Calculated properties

Formula; System; Method; Remark; Initial-state O 1s binding-energy shift (relative to its element's mean in the defect-free film) [eV]; Initial-state O 1s binding-energy shift (relative to the same atom without the defect) [eV]
a-InGaZnO₄ at a low density of 4.75 g/cm³; "O atom (bonded to 2 Ga and 1 Zn; 3.04 Å from the defect) at an O vacancy (charge 0; the missing O was bonded to 1 In, 1 Ga and 1 Zn; nearest metals Ga at 1.5 Å, In at 1.9 Å, Zn at 2.2 Å, Ga at 3.3 Å and Ga at 3.4 Å)"; r2SCAN; "not checked against measurements; a learned potential made the glass; with the core hole its sign may differ"; -0.58; -0.08